Calculated properties

m-zirconium oxide, substitutional silicon impurity at the zirconium site adjacent to a substitutional silicon impurity at the zirconium site, charge -1, spin 1/2, about C1 symmetry, nucleus: Zr with 7 O at 2.07 to 2.26 Å, 3.37 Å from the atom with the most spin | DD-PBE0 on HSE06 geometries (remark: this charge is never the stable one) | net spin on the atom (in its Voronoi cell) 0.121 electrons
cubic aluminum monophosphide (F-43m, No. 216), cleavage along the (100) plane, cut between atomic planes 1.37 Å apart, with Al outermost on one side and P on the other | r2SCAN (remark: on a k-mesh that may miss the band edges) | calculated band gap (at a rigid opening of 0.15 Å) 1.80 eV | calculated band gap (at a rigid opening of 0.3 Å) 1.50 eV | calculated band gap (at a rigid opening of 0.45 Å) 0.96 eV | calculated band gap (at a rigid opening of 0.6 Å) 0.39 eV | calculated band gap (at a rigid opening of 0.76 Å) 0.00 eV | calculated band gap (at a rigid opening of 0.8 Å) 0.00 eV
(2×1)-reconstructed Si0.5Ge0.5(100) surface with each dimer atom terminated by one chlorine atom, etch step (*Si)SiCl3 + *Ge-Cl → *Si-*Ge + SiCl4(g), where the two that stay were already bonded before the step (SiCl4 leaving, with a neighbour's Cl; once the site has reacted with 2 Cl2), at the Si that starts bonded to Cl at 2.05, Cl at 2.05, Cl at 2.06 and Si at 2.46 Å, whose 2.46 Å bond breaks, 1.22 nm² cell | HSE06-D3(BJ)//r2SCAN+rVV10 (remark: includes the strain of a crowded layer; its k-points omit Γ, so the gap may be too wide; one random arrangement of the alloy) | calculated gap of the thin slab with its surface states (before the step) 2.05 eV | highest occupied level of the slab (before the step, relative to vacuum) -6.64 eV | lowest unoccupied level of the slab (before the step, relative to vacuum) -4.60 eV
reaction Co(Me-amd)2* + O* → Co(Me-amd)* + CH3NC(CH3)(O)NCH3* on Co(0001), Me-amd: N,N'-dimethylacetamidinate | r2SCAN+rVV10//rev-vdW-DF2 (remark: this method puts whole depositions too far uphill; its magnetic state may differ from rev-vdW-DF2's) | reaction energy (each species adsorbed separately) 1.18 eV
cubic germanium (Fd-3m, No. 227), Si substituting for Ge at an undissociated screw dislocation, Burgers vector 1/2⟨110⟩, line along ⟨110⟩, core structure: glide set, reconstructed with a double period, one defect per 16.1 Å of line | r2SCAN (remark: this method missed its lab check in Si) | binding energy to the dislocation (positive if they attract, Fermi level 0.05 eV above the valence band) 0.02 eV | binding energy to the dislocation (positive if they attract, Fermi level 0.15 eV above the valence band) 0.02 eV
C on S's site in free-standing monolayer MoS2 (2H) under 2% biaxial compression | rev-vdW-DF2 (remark: a lower bound, as the guest's own compounds aren't counted; not checked against measurements) | formation energy when neutral (Mo-rich, with C from graphite) 2.41 eV | formation energy when neutral (S-rich, with C from graphite) 3.73 eV
HfSiO4 (I41/amd), Al on Si's site next to a vacancy of O, charge 0, spin 1/2, about Cs symmetry, nucleus: O with 1 Al at 1.72 Å and 2 Hf at 2.11 to 2.13 Å, 1.72 Å from the atom with the most spin | DD-PBE0 on HSE06 geometries (remark: the sign means little, as η is near 1) | quadrupole coupling eQVzz/h of ¹⁷O -2.51 MHz
monoclinic HfO2(-111) hydroxylated to 2.3 bridged and 2.3 terminal OH groups/nm², Sn atom (bonded to 4 Cl, and to O of the surface) of intact adsorbed SnCl4, coverage 0.76 per nm² | HSE06 ΔSCF on r2SCAN+rVV10 geometries (remark: its lab check passed, but had no case like this; its calibration, in a metal, may not carry over; a bond of the surface opens) | core-level Sn 3d5/2 binding energy (from the vacuum level of the adsorbate-free surface, calibrated to one measured line) 493.14 eV